Simulation summary

crystal & symmetry & functional & result & expt. \\
\hline
orthorhombic BaAg$_{2}$GeS$_{4}$ & I222 & r2SCAN meta-GGA & crystal density 4.80 g/cm3; cohesive energy E$_{c}$ 3.85 eV atom⁻¹ & BaAg2GeS4 (tetragonal, I-42m): density 4.898 g/cm³ (calculated from X-ray cell) \\
orthorhombic Zr$_{6}$O$_{11}$ & Pmm2 & a fit to the RPA's screening (on r²SCAN's bands) & inverse screening length 1.42 Å⁻¹ & - \\